Computed values

- fluorinated monoclinic HfO2(-111), with 18.3 F per nm², surface F atom (bonded to Hf; 0.4 Å below the adsorbate-free surface's top heavy atom; one of 2 alike) beside intact adsorbed benzotriazole, coverage 0.76 per nm²: r2SCAN+rVV10 (remark: the surface is metastable, as it has a lower form; a bond of the surface opens) r(F-Hf) 1.90 Å